Crystal & Symmetry & Case & Functional & Result \\
\hline
wurtzite-stannite MnCu$_2$SiSe$_4$ & - & gallium incorporated on the silicon sublattice (Ga$_{Si}$), 1/4 substitution & r2SCAN+rVV10 & substitution energy -0.39 eV \\
CuPt$_2$Y$_3$Mg$_3$ & No. 157 & neutral yttrium monovacancy (V$_{Y}$), 27-atom cell, chemical potentials of the pure elements & DFT (PBEsol) & ΔE$_f$ 2.84 eV \\
(110) NiMoTi$_2$ surface & No. 123 & 8.7 Å thick film & DFT (r2SCAN) & work function φ 4.29 eV \\
GaCoMn$_2$ & No. 216 & - & DFT (r2SCAN) & D(E) averaged from about 0.4 eV below to about 0.4 eV above E$_F$ 0.412 states/eV per atom; spin polarization around the Fermi energy 6.54 %; maximum atom-resolved spin moment 3.675 Bohr magnetons \\
(110) IrV$_8$ surface & No. 139 & 18.8 Å thick film & DFT (PBEsol) & surface energy σ 3.09 J/m² \\
CoZr$_2$Hf & No. 36 & - & r2SCAN+rVV10 & cell volume per atom 19.4 Å³/atom \\
PdNi2B & Cmcm & (001) surface, 6.6 Å film & DFT (r2SCAN) & D(E) averaged from about 0.2 eV below to about 0.2 eV above E$_F$ 0.627 states/eV per atom \\
Cu2HgI4 & P-42m & Br substituting for I, 1 in 16 & DFT (r2SCAN) & substitution energy -0.20 eV \\